interstitial H in amorphous In-Ga-Zn oxide (In:Ga:Zn = 2:2:1) (Fermi level at the conduction band minimum, against ½H2) was studied in DD-PBE0 (remark: a learned potential made the glass; not checked against measurements; some of its traps are shallow in r2SCAN, and may ionise in a larger cell), where its formation energy standard deviation among defect sites, charge -1 equals 0.48 eV.
one H substituting for O in amorphous In-Ga-Zn oxide (In:Ga:Zn = 2:1:2) (EF at the CBM, chemical potentials referenced to ½O2 and ½H2) was studied in r²SCAN (remark: a learned potential made the glass; not checked against measurements; some of its traps are shallow in r2SCAN, and may ionise in a larger cell), where its formation energy standard deviation among defect sites, charge -1 equals 0.50 eV.